First-principles data

The (010) surface of Ag2SnSSe2 (space group Cmc21) (10.9 Å film) was studied in HSE06, where its surface energy γ equals 0.23 J m⁻².
Within PBEsol, N_O in O6 Os1 Ru1 Sr1 (space group P312, no. 149) (doped with 2.78% nitrogen) (remark: doubtful: the moment doesn't fit the electron count, so bands are partly filled on this k-mesh) is found to have a total magnetic moment per cell of 0.777 μ_B and a largest single-site spin moment (m_max) of 0.795 μ_B.
Pb1 S1 Sn4 Te4 (space group I4/mmm, no. 139) was studied in rev-vdW-DF2, where its V/N equals 32.6 Å³/atom.
Within r2SCAN, the (001) surface of ReSeTe (space group F-43m) (5.1 Å film) is found to have a surface energy γ of 0.57 J m⁻².